Computed values

Formula	Space group	Method	Refractive index	Birefringence
Ti3Nd2O9	Pnma	r2SCAN, of the electrons alone, at long wavelengths	2.382	0.101